Calculated properties

Within DFT (r2SCAN), Ca5MgPd6 (Immm) is found to have a principal component of the electric field gradient at the magnesium site of -0.26 ×10²¹ V/m², a Mg quadrupolar asymmetry parameter η_Q of 0.41, a magnitude of C_Q(Mg) of 1.25 MHz and a Mg NQR frequency ν_NQR (highest line) of 0.364 MHz.
Within r²SCAN+rVV10, La5Si2Te2 (Cmce) is found to have a principal component of the electric field gradient at the silicon site of 3.02 ×10²¹ V/m², a Si quadrupolar asymmetry parameter η_Q of 0.05, a principal component of the electric field gradient at the tellurium site of 1.41 ×10²¹ V/m² and a Te quadrupolar asymmetry parameter η_Q of 0.29.
Na3GaP2 (Ibam) was studied in DFT (r2SCAN), where its principal component of the electric field gradient at the gallium site equals 0.55 ×10²¹ V/m², its Ga quadrupolar asymmetry parameter η_Q equals 0.16, its magnitude of C_Q(Ga) equals 2.27 MHz, its Ga NQR frequency ν_NQR (highest line) equals 1.14 MHz, its principal component of the electric field gradient at the phosphorus site equals -5.45 ×10²¹ V/m² and its P quadrupolar asymmetry parameter η_Q equals 0.22.
cubic BaPtAs was studied in r²SCAN+rVV10, where its principal component of the electric field gradient at the barium site equals -3.33 ×10²¹ V/m², its Ba quadrupolar asymmetry parameter η_Q equals 0.00, its magnitude of C_Q(Ba) equals 19.0 MHz, its Ba NQR frequency ν_NQR (highest line) equals 9.50 MHz, its principal component of the electric field gradient at the arsenic site equals -4.22 ×10²¹ V/m² and its As quadrupolar asymmetry parameter η_Q equals 0.00.
Within DFT (r2SCAN), Cr2Ir3B5 (Imm2) is found to have a principal component of the electric field gradient at the chromium site of -1.31 ×10²¹ V/m², a Cr quadrupolar asymmetry parameter η_Q of 0.60, a magnitude of C_Q(Cr) of 4.75 MHz and a Cr NQR frequency ν_NQR (highest line) of 2.51 MHz.
MgPt2Zn (Cmmm) was studied in DFT (r2SCAN), where its principal component of the electric field gradient at the magnesium site equals -0.55 ×10²¹ V/m², its Mg quadrupolar asymmetry parameter η_Q equals 0.49, its magnitude of C_Q(Mg) equals 2.65 MHz, its Mg NQR frequency ν_NQR (highest line) equals 0.763 MHz, its principal component of the electric field gradient at the zinc site equals -2.40 ×10²¹ V/m² and its Zn quadrupolar asymmetry parameter η_Q equals 0.43.
Within DFT (r2SCAN), CaAgP (P4/nmm) is found to have a principal component of the electric field gradient at the calcium site of 0.97 ×10²¹ V/m², a Ca quadrupolar asymmetry parameter η_Q of 0.00, a magnitude of C_Q(Ca) of 0.958 MHz, a Ca NQR frequency ν_NQR (highest line) of 0.205 MHz, a principal component of the electric field gradient at the silver site of -1.33 ×10²¹ V/m² and an Ag quadrupolar asymmetry parameter η_Q of 0.00.
Within DFT (r2SCAN), Ti3Pt2Zn2 (Cmmm) is found to have a principal component of the electric field gradient at the zinc site of 6.30 ×10²¹ V/m², a Zn quadrupolar asymmetry parameter η_Q of 0.18, a magnitude of C_Q(Zn) of 18.6 MHz and a Zn NQR frequency ν_NQR (highest line) of 5.54 MHz.
Within DFT (r2SCAN), Hf3ZrCo4 (R-3m) is found to have a principal component of the electric field gradient at the zirconium site of -0.19 ×10²¹ V/m², a Zr quadrupolar asymmetry parameter η_Q of 0.00, a magnitude of C_Q(Zr) of 0.824 MHz and a Zr NQR frequency ν_NQR (highest line) of 0.247 MHz.
Within r²SCAN+rVV10, MoTe2 (molybdenum ditelluride) (C2/m) is found to have a principal component of the electric field gradient at the molybdenum site of -8.14 ×10²¹ V/m², a Mo quadrupolar asymmetry parameter η_Q of 0.71, a magnitude of C_Q(Mo) of 4.33 MHz and a Mo NQR frequency ν_NQR (highest line) of 1.20 MHz.
Within DFT (r2SCAN), Sr2CmOsO6 (P21/c) is found to have a principal component of the electric field gradient at the strontium site of -4.66 ×10²¹ V/m², a Sr quadrupolar asymmetry parameter η_Q of 0.27, a magnitude of C_Q(Sr) of 34.4 MHz and a Sr NQR frequency ν_NQR (highest line) of 5.70 MHz.
Within DFT (r2SCAN), Ti2MoSi2 (P4/mbm) is found to have a principal component of the electric field gradient at the titanium site of -1.57 ×10²¹ V/m², a Ti quadrupolar asymmetry parameter η_Q of 0.64, a magnitude of C_Q(Ti) of 9.37 MHz, a Ti NQR frequency ν_NQR (highest line) of 1.92 MHz, a principal component of the electric field gradient at the molybdenum site of 2.98 ×10²¹ V/m² and a Mo quadrupolar asymmetry parameter η_Q of 0.00.
YSc6Mg (P-6m2) was studied in DFT (r2SCAN), where its principal component of the electric field gradient at the yttrium site equals 1.32 ×10²¹ V/m², its Y quadrupolar asymmetry parameter η_Q equals 0.00, its principal component of the electric field gradient at the magnesium site equals 0.04 ×10²¹ V/m², its Mg quadrupolar asymmetry parameter η_Q equals 0.00, its magnitude of C_Q(Mg) equals 0.201 MHz and its Mg NQR frequency ν_NQR (highest line) equals 0.060 MHz.
Within DFT (r2SCAN), MgTi4AlN2 (P-6m2) is found to have a principal component of the electric field gradient at the magnesium site of -1.83 ×10²¹ V/m², a Mg quadrupolar asymmetry parameter η_Q of 0.00, a magnitude of C_Q(Mg) of 8.83 MHz, a Mg NQR frequency ν_NQR (highest line) of 2.65 MHz, a principal component of the electric field gradient at the aluminum site of -4.25 ×10²¹ V/m² and an Al quadrupolar asymmetry parameter η_Q of 0.00.
MnNb4O12 (P1) was studied in r²SCAN+U, where its principal component of the electric field gradient at the manganese site equals -1.82 ×10²¹ V/m², its Mn quadrupolar asymmetry parameter η_Q equals 0.60, its magnitude of C_Q(Mn) equals 14.6 MHz and its Mn NQR frequency ν_NQR (highest line) equals 4.12 MHz.
Within DFT (r2SCAN), K2Co3S4 (Fddd) is found to have a principal component of the electric field gradient at the potassium site of -1.00 ×10²¹ V/m², a K quadrupolar asymmetry parameter η_Q of 0.18, a magnitude of C_Q(K) of 1.45 MHz, a K NQR frequency ν_NQR (highest line) of 0.731 MHz, a principal component of the electric field gradient at the sulfur site of -4.26 ×10²¹ V/m² and a S quadrupolar asymmetry parameter η_Q of 0.13.
Within r²SCAN+U, Cd2Co3O8 (P-1) is found to have a principal component of the electric field gradient at the cadmium site of -6.27 ×10²¹ V/m² and a Cd quadrupolar asymmetry parameter η_Q of 0.48.
Within r²SCAN+rVV10, RaSr2Bi2 (P-3m1) is found to have a principal component of the electric field gradient at the radium site of 1.98 ×10²¹ V/m², a Ra quadrupolar asymmetry parameter η_Q of 0.00, a principal component of the electric field gradient at the strontium site of 1.97 ×10²¹ V/m², a Sr quadrupolar asymmetry parameter η_Q of 0.00, a magnitude of C_Q(Sr) of 14.5 MHz and a Sr NQR frequency ν_NQR (highest line) of 2.42 MHz.
Within DFT (r2SCAN), EuTiN2 (Pmmn) is found to have a principal component of the electric field gradient at the europium site of -4.42 ×10²¹ V/m², a Eu quadrupolar asymmetry parameter η_Q of 0.73, a magnitude of C_Q(Eu) of 96.5 MHz, a Eu NQR frequency ν_NQR (highest line) of 26.7 MHz, a principal component of the electric field gradient at the titanium site of -1.98 ×10²¹ V/m² and a Ti quadrupolar asymmetry parameter η_Q of 0.63.
Mg8Pt2Ge (Immm) was studied in DFT (r2SCAN), where its principal component of the electric field gradient at the germanium site equals -5.61 ×10²¹ V/m², its Ge quadrupolar asymmetry parameter η_Q equals 0.77, its magnitude of C_Q(Ge) equals 26.6 MHz and its Ge NQR frequency ν_NQR (highest line) equals 4.22 MHz.
KCdSbSe3 (P21/m) was studied in r²SCAN+rVV10, where its principal component of the electric field gradient at the potassium site equals 0.50 ×10²¹ V/m², its K quadrupolar asymmetry parameter η_Q equals 0.76, its magnitude of C_Q(K) equals 0.733 MHz, its K NQR frequency ν_NQR (highest line) equals 0.400 MHz, its principal component of the electric field gradient at the cadmium site equals 3.68 ×10²¹ V/m² and its Cd quadrupolar asymmetry parameter η_Q equals 0.53.
LiTlBi2O6 (R3) was studied in DFT (r2SCAN), where its principal component of the electric field gradient at the lithium site equals 0.103 ×10²¹ V/m², its Li quadrupolar asymmetry parameter η_Q equals 0.00, its magnitude of C_Q(Li) equals 0.100 MHz, its Li NQR frequency ν_NQR (highest line) equals 0.050 MHz, its principal component of the electric field gradient at the thallium site equals 15.8 ×10²¹ V/m² and its Tl quadrupolar asymmetry parameter η_Q equals 0.00.
Pt6In2B (Fm-3m) was studied in DFT (r2SCAN), where its principal component of the electric field gradient at the indium site equals 0.00 ×10²¹ V/m² and its principal component of the electric field gradient at the boron site equals 0.00 ×10²¹ V/m².
Within DFT (r2SCAN), Sr3AgPtO6 (R-3c) is found to have a principal component of the electric field gradient at the silver site of -4.74 ×10²¹ V/m², an Ag quadrupolar asymmetry parameter η_Q of 0.03, a principal component of the electric field gradient at the strontium site of -4.37 ×10²¹ V/m², a Sr quadrupolar asymmetry parameter η_Q of 0.15, a magnitude of C_Q(Sr) of 32.2 MHz and a Sr NQR frequency ν_NQR (highest line) of 5.36 MHz.
TlCrSeO6 (P312) was studied in DFT (r2SCAN), where its principal component of the electric field gradient at the thallium site equals -7.03 ×10²¹ V/m², its Tl quadrupolar asymmetry parameter η_Q equals 0.04, its principal component of the electric field gradient at the chromium site equals 1.59 ×10²¹ V/m², its Cr quadrupolar asymmetry parameter η_Q equals 0.05, its magnitude of C_Q(Cr) equals 5.78 MHz and its Cr NQR frequency ν_NQR (highest line) equals 2.89 MHz.
Within DFT (r2SCAN), Ti4Zn3 (P6/mmm) is found to have a principal component of the electric field gradient at the zinc site of 3.07 ×10²¹ V/m², a Zn quadrupolar asymmetry parameter η_Q of 0.57, a magnitude of C_Q(Zn) of 9.06 MHz and a Zn NQR frequency ν_NQR (highest line) of 2.57 MHz.
PtCu2Sn4 (R-3m) was studied in DFT (r2SCAN), where its principal component of the electric field gradient at the copper site equals -2.69 ×10²¹ V/m², its Cu quadrupolar asymmetry parameter η_Q equals 0.00, its magnitude of C_Q(Cu) equals 14.3 MHz and its Cu NQR frequency ν_NQR (highest line) equals 7.15 MHz.
Within r²SCAN+rVV10, Cd4Te3Se (R3m) is found to have a principal component of the electric field gradient at the selenium site of -5.15 ×10²¹ V/m² and a Se quadrupolar asymmetry parameter η_Q of 0.00.
Zr4CN (Imma) was studied in DFT (r2SCAN), where its principal component of the electric field gradient at the carbon site equals -0.56 ×10²¹ V/m², its C quadrupolar asymmetry parameter η_Q equals 0.05, its principal component of the electric field gradient at the nitrogen site equals -0.64 ×10²¹ V/m², its N quadrupolar asymmetry parameter η_Q equals 0.04, its magnitude of C_Q(N) equals 0.317 MHz and its N NQR frequency ν_NQR (highest line) equals 0.241 MHz.
Within r²SCAN+rVV10, Rb2AgYbCl6 (Fm-3m) is found to have a principal component of the electric field gradient at the chlorine site of 6.50 ×10²¹ V/m², a Cl quadrupolar asymmetry parameter η_Q of 0.07, a magnitude of C_Q(Cl) of 12.8 MHz and a Cl NQR frequency ν_NQR (highest line) of 6.42 MHz.
Y3SbSe6 (Cmc21) was studied in r²SCAN+rVV10, where its principal component of the electric field gradient at the antimony site equals -3.79 ×10²¹ V/m², its Sb quadrupolar asymmetry parameter η_Q equals 0.54, its magnitude of C_Q(Sb) equals 49.8 MHz and its Sb NQR frequency ν_NQR (highest line) equals 14.2 MHz.
C7H6Br2N4Zn (P21/c) was studied in r²SCAN+rVV10, where its principal component of the electric field gradient at the zinc site equals 2.42 ×10²¹ V/m², its Zn quadrupolar asymmetry parameter η_Q equals 0.90, its magnitude of C_Q(Zn) equals 7.12 MHz and its Zn NQR frequency ν_NQR (highest line) equals 1.91 MHz.